We ran r2SCAN on rhombohedral La4CuAg2Ga (R-3m) and found that its ρ is 7.030 g/cm^3, its average distance from each atom to its closest neighbor is 3.213 Å, its unit-cell parameter a is 5.328 Å, its c-axis length is 26.07 Å and its mean Cu-site bond distance (CN = 8) is 3.223 Å.
When orthorhombic InSb2Al2P5 (C2221) is calculated with r2SCAN, the ρ is 3.727 g/cm^3, the average distance from each atom to its closest neighbor is 2.458 Å, the unit-cell parameter a is 5.713 Å, the cell length b is 30.76 Å, the c-axis length is 5.753 Å and the mean Sb-site bond distance (CN = 4) is 2.722 Å.
We ran PBEsol on hexagonal LiGaC (P63/mmc) and found that its ρ is 4.059 g/cm^3, its average distance from each atom to its closest neighbor is 2.193 Å, its unit-cell parameter a is 3.378 Å, its c-axis length is 7.341 Å and its mean Ga-site bond distance (CN = 3) is 1.950 Å.
We ran r2SCAN on rhombohedral Y2CoCuO6 (R-3) and found that its ρ is 6.228 g/cm^3, its average distance from each atom to its closest neighbor is 1.966 Å, its unit-cell parameter a is 5.415 Å, its c-axis length is 12.48 Å and its mean Y-site bond distance (CN = 9) is 2.507 Å.